a t-HfO2 (100) slab in vacuum (P42/nmc, 8 cation layers) (indexed on a 3.6 × 3.6 × 5.2 Å cell, at +1.5% biaxial strain, bare) was studied in r²SCAN+rVV10 (remark: not checked against measurements; the film left that phase as it relaxed, and what it became depends on the search), where its mean bond length of O bound to 3 cations (at the surface) equals 2.15 Å and its mean Bader charge of O bound to 3 cations (at the surface) equals -1.31 e.